First-principles data

| Formula | System | Functional | Remark | Result |
|---|---|---|---|---|
| transfer of one H atom from adsorbed cyclo[CH$_2$CH$_2$CHCHCH] to the Al-terminated (100) face of NiAl to leave adsorbed CpH | - | RPBE//rev-vdW-DF2 | the barrier may be too low, as DFT didn't follow the whole path | activation barrier from the adsorbed reactant 0.91 eV |
| the reaction Rh(CH2CHCH2)3* → Rh(CH2CHCH2)2* + CH2CHCH2* on Rh(111) precovered with 3.8 NH per nm² | 1.57 nm² cell | RPBE//rev-vdW-DF2 | only an estimate, as no saddle converged; the reactant is unbound in this method, so this means little; the top lies below the separated reactants or products | activation barrier from the adsorbed reactant -0.03 eV |
| the reaction chd* → cyclo[CH2CHCHCHCHCH]* + H* on Ir(111) precovered with 2.5 Me-amd per nm² | 1.61 nm² cell, Me-amd: N,N'-dimethylacetamidinate, chd: 1,3-cyclohexadiene | RPBE//rev-vdW-DF2 | the reactant is unbound in this method, so this means little | activation barrier from the adsorbed reactant 0.93 eV |
| reaction N2H4* → 2 NH2* on Ru(0001) precovered with 1.3 chd per nm² | 1.59 nm² cell, chd: 1,3-cyclohexadiene | RPBE//rev-vdW-DF2 | the search may have missed a lower arrangement of the layer | activation barrier from the adsorbed reactant 0.37 eV; reverse activation barrier from the separately adsorbed products 2.03 eV |